DFT results

compound; space group; theory; result
BeZn₃S₂Te₂; #38; PET-OMat-S+D3(BJ) (machine-learned potential); Debye temperature from elastic wave velocities 295.7 K
Sr₄PoS₃; #221; DFT (PBEsol); atomic volume 29.9 Å³/atom